Simulation summary

At the vdW-DF3-opt1 level, tetragonal ScAlN2 (#123) (at p = 6 GPa) shows a V/N of 9.7 Å^3/atom.
According to r2SCAN+D3(BJ), Sc2GeO4 (R-3m) has a V/N of 14.2 Å^3/atom.